Relaxed structures from a DFT study of Rh on Si's site at the perfect 60° dislocation in Si (Fd-3m)

They can include metastable forms and reference structures, such as a clean host or a free molecule. Learned potentials proposed many of the starting structures, and made any amorphous part.

The defect in the dipole's cell (RhSi575, charge +1), relaxed in r2SCAN:
576
Lattice="18.2425 -18.9558 -1.0481 21.6862 18.9558 0.6063 0 0 15.3992" pbc="T T T"
Si 23.817 -0.415 -0.151
Si 17.629 -2.76 -0.062
Si 25.943 0.443 -0.13
Si 19.809 -16.198 -0.002
Si 15.419 -15.433 0.03
Si 22.098 -15.398 0.015
Si 20.046 -6.723 0.047
Si 15.478 -3.598 0.002
Si 22.106 -3.563 -0.029
Si 24.315 -2.743 0
Si 15.614 -13.084 0.116
Si 22.268 -13.029 0.065
Si 17.825 -12.254 0.076
Si 24.544 -12.264 0.109
Si 17.881 -9.893 0.096
Si 24.594 -9.868 0.107
Si 20.094 -9.086 0.076
Si 13.496 -6.838 0.136
Si 26.848 -6.637 0.128
Si 15.639 -5.952 0.079
Si 22.258 -5.926 0.05
Si 11.299 -3.181 0.136
Si 13.531 -9.157 0.163
Si 26.851 -9.066 0.169
Si 29.099 -5.742 0.193
Si 29.106 -3.281 0.153
Si 11.331 -9.893 0.328
Si 10.895 -0.931 0.327
Si 31.546 -2.627 0.358
Si 9.128 -6.151 0.468
Si 38.792 -0.424 0.505
Si 32.251 -0.326 0.471
Si 34.509 0.394 0.52
Si 6.914 -6.799 0.589
Si 9.145 -3.864 0.581
Si 34.864 2.742 0.672
Si 4.995 -2.743 0.75
Si 30.76 3.816 0.867
Si 33.007 6.757 0.861
Si 5.436 -0.407 0.964
Si 7.71 0.314 1.035
Si 1.141 0.413 0.965
Si 30.792 6.104 0.973
Si 8.398 2.624 1.132
Si 28.599 9.847 1.115
Si 26.474 6.718 1.249
Si 29.074 0.847 1.344
Si 28.617 3.099 1.312
Si 10.845 3.294 1.344
Si 10.841 5.748 1.298
Si 13.088 9.064 1.319
Si 26.419 9.062 1.257
Si 24.307 13.066 1.339
Si 17.68 5.913 1.44
Si 24.3 5.929 1.399
Si 13.096 6.638 1.365
Si 19.892 6.71 1.437
Si 19.839 9.074 1.402
Si 15.345 9.863 1.378
Si 22.05 9.879 1.374
Si 22.099 12.239 1.393
Si 15.393 12.258 1.374
Si 17.667 13.021 1.412
Si 24.463 15.419 1.414
Si 15.629 2.728 1.501
Si 17.84 3.548 1.524
Si 24.451 3.586 1.521
Si 17.834 15.39 1.46
Si 20.119 16.188 1.471
Si 22.307 2.742 1.563
Si 13.978 -0.454 1.674
Si 20.534 -0.415 1.74
Si 16.118 0.39 1.668
Si 27.154 -0.311 1.824
Si 22.709 0.401 1.758
Si 16.482 -16.233 1.939
Si 18.728 -15.399 1.927
Si 18.756 -3.568 1.881
Si 14.378 -2.805 1.921
Si 20.941 -2.762 1.874
Si 18.916 -13.039 1.991
Si 21.158 -12.238 1.989
Si 21.213 -9.869 2.001
Si 16.791 -9.098 2.028
Si 23.453 -9.08 2.022
Si 16.736 -6.744 2.006
Si 23.417 -6.701 1.988
Si 18.921 -5.928 1.964
Si 25.653 -5.887 2.03
Si 12.365 -3.907 2.042
Si 25.539 -3.504 1.957
Si 27.781 -2.618 2.021
Si 14.568 -12.262 2.054
Si 14.607 -9.926 2.084
Si 27.974 -9.916 2.114
Si 30.231 -6.612 2.141
Si 12.436 -6.189 2.113
Si 32.523 -5.879 2.248
Si 10.235 -9.165 2.29
Si 32.647 -3.493 2.286
Si 34.993 -2.76 2.346
Si 31.224 0.688 2.322
Si 10.23 -6.865 2.357
Si 35.509 -0.429 2.439
Si 5.87 -5.969 2.535
Si 8.13 -2.952 2.54
Si 37.771 0.38 2.451
Si 5.944 -3.64 2.64
Si 31.747 2.937 2.738
Si 33.945 3.616 2.651
Si 10.849 -0.895 2.772
Si 34.049 5.944 2.759
Si 2.187 -0.394 2.892
Si 4.475 0.41 2.93
Si 29.714 6.823 2.947
Si 8.57 -0.669 2.954
Si 4.943 2.748 2.99
Si 29.697 9.125 3.019
Si 7.293 3.47 3.058
Si 7.416 5.862 3.091
Si 27.55 6.037 3.208
Si 9.707 6.604 3.199
Si 11.963 9.908 3.225
Si 25.327 9.897 3.18
Si 25.357 12.235 3.234
Si 12.155 2.628 3.325
Si 27.634 3.718 3.333
Si 14.289 5.88 3.312
Si 23.197 6.729 3.32
Si 16.485 9.073 3.312
Si 23.142 9.081 3.29
Si 18.724 9.86 3.327
Si 18.776 12.229 3.335
Si 21.016 13.031 3.328
Si 14.406 3.497 3.393
Si 21.012 5.915 3.367
Si 16.525 6.692 3.352
Si 21.193 15.392 3.386
Si 23.435 16.223 3.364
Si 12.694 0.309 3.502
Si 18.995 2.749 3.478
Si 25.55 2.792 3.461
Si 21.178 3.557 3.467
Si 17.222 -0.421 3.637
Si 19.386 0.401 3.637
Si 23.906 -0.395 3.711
Si 26.067 0.48 3.737
Si 19.795 -16.195 3.85
Si 15.488 -3.6 3.848
Si 22.106 -3.555 3.822
Si 17.636 -2.765 3.796
Si 15.456 -15.433 3.888
Si 22.084 -15.393 3.864
Si 22.262 -13.027 3.915
Si 17.833 -12.253 3.927
Si 17.884 -9.891 3.947
Si 20.097 -9.085 3.926
Si 20.047 -6.719 3.895
Si 15.641 -5.955 3.936
Si 22.262 -5.923 3.9
Si 11.225 -2.995 3.851
Si 24.322 -2.742 3.852
Si 15.622 -13.078 3.961
Si 24.538 -12.265 3.957
Si 24.588 -9.872 3.957
Si 13.542 -9.183 4.043
Si 26.846 -9.074 4.02
Si 13.512 -6.872 4.041
Si 26.839 -6.65 3.978
Si 29.091 -5.763 4.041
Si 29.082 -3.314 3.996
Si 11.336 -9.906 4.184
Si 31.513 -2.65 4.197
Si 32.096 -0.324 4.246
Si 9.141 -6.094 4.308
Si 34.423 0.402 4.337
Si 6.927 -6.754 4.433
Si 9.141 -3.796 4.407
Si 38.805 -0.428 4.365
Si 34.919 2.731 4.544
Si 5.02 -2.746 4.611
Si 30.798 3.783 4.739
Si 33.012 6.742 4.72
Si 1.131 0.417 4.814
Si 30.798 6.08 4.838
Si 5.535 -0.419 4.851
Si 7.879 0.292 4.97
Si 8.43 2.63 4.99
Si 28.603 9.894 4.964
Si 26.423 6.863 5.092
Si 26.397 9.172 5.104
Si 10.858 3.302 5.201
Si 10.847 5.753 5.152
Si 24.298 5.946 5.246
Si 13.099 6.64 5.215
Si 13.089 9.066 5.17
Si 15.347 9.861 5.229
Si 22.055 9.878 5.223
Si 22.103 12.24 5.242
Si 15.396 12.253 5.227
Si 24.316 13.056 5.184
Si 28.721 2.96 5.274
Si 17.68 5.91 5.292
Si 19.895 6.707 5.29
Si 19.842 9.073 5.253
Si 17.67 13.016 5.263
Si 17.839 15.383 5.312
Si 24.48 15.414 5.268
Si 20.121 16.186 5.321
Si 15.624 2.73 5.356
Si 22.303 2.754 5.41
Si 17.846 3.544 5.388
Si 24.448 3.594 5.368
Si 13.848 -0.497 5.499
Si 16.017 0.381 5.507
Si 20.547 -0.412 5.574
Si 22.71 0.411 5.579
Si 18.761 -3.568 5.736
Si 20.945 -2.759 5.727
Si 27.238 -0.326 5.713
Si 16.482 -16.233 5.811
Si 18.729 -15.403 5.792
Si 18.913 -13.042 5.848
Si 21.156 -12.24 5.845
Si 23.414 -6.703 5.84
Si 18.931 -5.927 5.817
Si 12.295 -3.734 5.806
Si 25.54 -3.508 5.809
Si 14.383 -2.806 5.761
Si 14.588 -12.275 5.911
Si 14.627 -9.949 5.946
Si 21.211 -9.871 5.855
Si 16.799 -9.094 5.88
Si 23.451 -9.084 5.874
Si 16.746 -6.739 5.858
Si 12.391 -6.059 5.93
Si 25.65 -5.89 5.883
Si 27.788 -2.642 5.875
Si 27.973 -9.914 5.965
Si 30.23 -6.612 5.993
Si 10.243 -9.14 6.13
Si 32.521 -5.876 6.095
Si 32.644 -3.488 6.13
Si 10.225 -6.838 6.197
Si 34.99 -2.76 6.19
Si 31.37 0.649 6.236
Si 35.471 -0.424 6.258
Si 37.751 0.382 6.288
Si 5.886 -5.95 6.393
Si 8.193 -2.945 6.415
Si 29.089 0.882 6.403
Si 5.988 -3.621 6.505
Si 33.998 3.624 6.513
Si 31.816 2.935 6.604
Si 34.067 5.95 6.617
Si 2.169 -0.397 6.724
Si 4.437 0.417 6.741
Si 4.94 2.751 6.829
Si 29.713 6.857 6.786
Si 8.773 -0.72 6.912
Si 7.292 3.483 6.896
Si 7.414 5.87 6.937
Si 29.703 9.156 6.859
Si 27.574 3.907 7.046
Si 27.506 6.186 7.015
Si 9.706 6.608 7.048
Si 23.147 9.09 7.144
Si 11.963 9.909 7.076
Si 25.324 9.93 7.057
Si 25.365 12.262 7.099
Si 12.155 2.599 7.183
Si 14.398 3.489 7.245
Si 14.286 5.874 7.164
Si 21.022 5.918 7.223
Si 16.522 6.689 7.203
Si 23.206 6.735 7.175
Si 16.484 9.069 7.163
Si 18.723 9.858 7.177
Si 18.776 12.226 7.186
Si 21.015 13.027 7.177
Si 21.188 15.388 7.235
Si 23.427 16.217 7.206
Si 19.026 2.755 7.339
Si 25.576 2.798 7.292
Si 21.223 3.561 7.341
Si 12.757 0.285 7.427
Si 17.229 -0.411 7.457
Si 23.826 -0.397 7.544
Si 19.41 0.405 7.475
Si 25.965 0.447 7.544
Si 17.633 -2.755 7.642
Si 19.81 -16.202 7.704
Si 22.097 -15.401 7.717
Si 15.481 -3.592 7.705
Si 22.109 -3.555 7.674
Si 24.319 -2.734 7.699
Si 15.443 -15.437 7.765
Si 15.619 -13.086 7.828
Si 22.267 -13.031 7.767
Si 17.828 -12.253 7.783
Si 24.543 -12.267 7.81
Si 17.882 -9.892 7.802
Si 24.591 -9.871 7.809
Si 20.095 -9.084 7.779
Si 13.502 -6.83 7.837
Si 20.047 -6.719 7.75
Si 26.843 -6.644 7.829
Si 15.644 -5.946 7.781
Si 22.26 -5.921 7.753
Si 11.303 -3.172 7.837
Si 13.54 -9.149 7.864
Si 26.849 -9.071 7.871
Si 29.096 -5.755 7.895
Si 29.098 -3.301 7.852
Si 11.34 -9.878 8.028
Si 10.896 -0.924 8.027
Si 31.539 -2.64 8.052
Si 9.134 -6.136 8.172
Si 38.793 -0.425 8.215
Si 32.222 -0.334 8.154
Si 34.493 0.391 8.217
Si 6.918 -6.772 8.291
Si 9.149 -3.851 8.283
Si 4.996 -2.743 8.45
Si 34.9 2.728 8.431
Si 30.805 3.846 8.55
Si 33.019 6.772 8.562
Si 5.436 -0.407 8.663
Si 7.71 0.314 8.734
Si 1.143 0.408 8.67
Si 30.803 6.133 8.678
Si 29.041 0.941 8.848
Si 8.396 2.624 8.83
Si 28.601 9.882 8.818
Si 28.64 3.199 8.95
Si 10.842 3.295 9.043
Si 10.841 5.748 8.998
Si 26.428 6.863 8.971
Si 13.088 9.065 9.02
Si 26.397 9.169 8.976
Si 24.309 13.064 9.043
Si 17.682 5.915 9.141
Si 24.308 5.946 9.104
Si 13.095 6.638 9.065
Si 19.895 6.711 9.139
Si 19.841 9.075 9.103
Si 15.346 9.862 9.078
Si 22.052 9.88 9.075
Si 22.101 12.24 9.093
Si 15.394 12.256 9.077
Si 17.669 13.02 9.113
Si 24.465 15.417 9.115
Si 15.63 2.73 9.203
Si 17.842 3.55 9.229
Si 17.836 15.388 9.163
Si 20.122 16.187 9.173
Si 22.388 2.766 9.29
Si 24.563 3.607 9.251
Si 13.98 -0.45 9.376
Si 20.563 -0.398 9.447
Si 16.119 0.393 9.371
Si 27.201 -0.274 9.488
Si 22.749 0.421 9.47
Si 18.739 -15.4 9.639
Si 18.764 -3.559 9.584
Si 14.382 -2.8 9.623
Si 20.952 -2.748 9.579
Si 16.497 -16.237 9.664
Si 18.921 -13.038 9.695
Si 21.161 -12.234 9.692
Si 21.217 -9.865 9.703
Si 16.785 -9.099 9.732
Si 23.457 -9.073 9.724
Si 16.737 -6.743 9.708
Si 23.424 -6.691 9.689
Si 18.924 -5.922 9.667
Si 25.659 -5.872 9.731
Si 12.37 -3.899 9.743
Si 25.554 -3.484 9.656
Si 27.795 -2.593 9.715
Si 14.552 -12.27 9.758
Si 14.599 -9.933 9.789
Si 27.974 -9.915 9.815
Si 30.23 -6.611 9.845
Si 12.443 -6.18 9.814
Si 32.522 -5.878 9.949
Si 10.248 -9.143 9.989
Si 32.642 -3.492 9.986
Si 34.988 -2.761 10.047
Si 31.157 0.715 9.96
Si 10.24 -6.847 10.059
Si 35.485 -0.428 10.145
Si 5.869 -5.962 10.242
Si 8.13 -2.948 10.243
Si 37.757 0.38 10.155
Si 5.944 -3.635 10.344
Si 33.873 3.604 10.371
Si 10.848 -0.893 10.473
Si 31.646 2.942 10.482
Si 34.028 5.928 10.464
Si 2.191 -0.398 10.595
Si 4.478 0.408 10.632
Si 29.736 6.884 10.648
Si 8.57 -0.666 10.655
Si 4.947 2.746 10.69
Si 29.714 9.172 10.717
Si 7.295 3.469 10.758
Si 7.417 5.861 10.792
Si 27.553 6.172 10.878
Si 9.708 6.604 10.9
Si 11.963 9.909 10.927
Si 25.318 9.924 10.92
Si 12.152 2.628 11.024
Si 27.854 3.911 10.993
Si 14.288 5.88 11.011
Si 23.199 6.731 11.027
Si 16.485 9.073 11.013
Si 23.141 9.084 10.994
Si 18.724 9.86 11.027
Si 18.777 12.228 11.036
Si 25.352 12.253 10.955
Si 21.018 13.029 11.029
Si 14.401 3.497 11.09
Si 21.015 5.917 11.071
Si 16.524 6.693 11.051
Si 21.195 15.39 11.088
Si 23.438 16.219 11.068
Si 12.692 0.309 11.203
Si 19.008 2.749 11.173
Si 25.762 2.883 11.231
Si 21.196 3.56 11.165
Si 17.226 -0.423 11.336
Si 19.393 0.401 11.337
Si 23.982 -0.344 11.42
Si 26.165 0.563 11.428
Si 15.484 -3.61 11.549
Si 22.133 -3.527 11.523
Si 17.633 -2.769 11.497
Si 19.809 -16.196 11.553
Si 15.432 -15.431 11.591
Si 22.094 -15.391 11.566
Si 22.267 -13.025 11.615
Si 17.831 -12.249 11.626
Si 17.887 -9.886 11.647
Si 20.102 -9.075 11.625
Si 20.059 -6.706 11.595
Si 15.627 -5.971 11.637
Si 22.275 -5.9 11.6
Si 11.223 -2.995 11.551
Si 24.355 -2.701 11.553
Si 15.618 -13.077 11.661
Si 24.542 -12.261 11.657
Si 24.593 -9.867 11.657
Si 13.503 -9.22 11.743
Si 26.849 -9.067 11.72
Si 13.496 -6.899 11.741
Si 26.843 -6.639 11.678
Si 29.091 -5.75 11.743
Si 29.091 -3.295 11.692
Si 11.289 -9.968 11.879
Si 31.507 -2.636 11.892
Si 32.021 -0.293 11.92
Si 9.139 -6.094 12.011
Si 34.373 0.411 12.03
Si 6.926 -6.754 12.139
Si 9.139 -3.796 12.11
Si 38.802 -0.43 12.063
Si 34.881 2.739 12.249
Si 5.02 -2.746 12.316
Si 30.31 3.609 12.39
Si 32.923 6.659 12.412
Si 1.13 0.417 12.512
Si 30.698 5.934 12.515
Si 5.537 -0.42 12.554
Si 7.881 0.292 12.672
Si 8.431 2.63 12.692
Si 28.604 9.895 12.67
Rh 28.282 2.432 12.779
Si 26.446 6.836 12.83
Si 26.406 9.151 12.826
Si 10.858 3.302 12.901
Si 10.848 5.753 12.852
Si 13.099 6.64 12.915
Si 13.089 9.066 12.871
Si 15.346 9.862 12.929
Si 22.052 9.878 12.927
Si 22.102 12.239 12.945
Si 15.395 12.255 12.928
Si 24.314 13.06 12.904
Si 15.618 2.727 13.048
Si 17.678 5.909 12.991
Si 24.305 5.949 12.951
Si 19.891 6.707 12.99
Si 19.84 9.072 12.954
Si 17.669 13.016 12.963
Si 17.837 15.382 13.011
Si 24.48 15.416 12.978
Si 20.12 16.184 13.02
Si 22.331 2.758 13.096
Si 17.838 3.541 13.075
Si 24.481 3.6 13.068
Si 13.845 -0.502 13.196
Si 16.013 0.377 13.202
Si 20.564 -0.408 13.269
Si 22.731 0.417 13.276
Si 18.765 -3.568 13.433
Si 20.95 -2.756 13.424
Si 16.482 -16.231 13.497
Si 18.731 -15.399 13.484
Si 18.917 -13.038 13.543
Si 21.16 -12.233 13.541
Si 23.431 -6.682 13.539
Si 18.93 -5.927 13.515
Si 12.29 -3.745 13.505
Si 25.576 -3.457 13.511
Si 14.377 -2.813 13.459
Si 27.3 -0.188 13.455
Si 14.572 -12.276 13.603
Si 14.618 -9.952 13.642
Si 21.218 -9.862 13.552
Si 16.792 -9.096 13.577
Si 23.46 -9.069 13.572
Si 16.745 -6.742 13.556
Si 12.381 -6.073 13.629
Si 25.671 -5.856 13.583
Si 27.833 -2.56 13.57
Si 27.975 -9.911 13.664
Si 30.23 -6.605 13.692
Si 10.226 -9.168 13.827
Si 32.52 -5.866 13.793
Si 32.641 -3.475 13.826
Si 10.217 -6.861 13.893
Si 34.987 -2.755 13.887
Si 35.454 -0.417 13.943
Si 37.742 0.385 13.979
Si 31.394 0.669 13.964
Si 5.886 -5.956 14.099
Si 8.19 -2.948 14.117
Si 5.987 -3.626 14.209
Si 31.645 2.981 14.223
Si 33.878 3.639 14.173
Si 34.047 5.95 14.305
Si 2.169 -0.393 14.423
Si 4.438 0.419 14.441
Si 29.16 0.915 14.372
Si 4.946 2.752 14.531
Si 29.697 6.807 14.469
Si 8.771 -0.723 14.613
Si 7.296 3.484 14.598
Si 7.417 5.871 14.636
Si 29.691 9.113 14.554
Si 27.665 3.625 14.654
Si 27.555 5.962 14.674
Si 9.708 6.61 14.747
Si 23.146 9.086 14.845
Si 11.964 9.913 14.775
Si 25.334 9.905 14.773
Si 25.369 12.244 14.809
Si 12.154 2.595 14.882
Si 14.398 3.486 14.943
Si 14.284 5.872 14.863
Si 21.019 5.916 14.92
Si 16.52 6.688 14.901
Si 23.202 6.734 14.875
Si 16.482 9.068 14.862
Si 18.72 9.857 14.877
Si 18.773 12.226 14.886
Si 21.012 13.026 14.878
Si 21.186 15.387 14.935
Si 23.423 16.223 14.909
Si 19.009 2.749 15.021
Si 25.557 2.785 15.013
Si 21.198 3.556 15.01
Si 17.224 -0.416 15.15
Si 12.755 0.28 15.125
Si 19.403 0.401 15.163
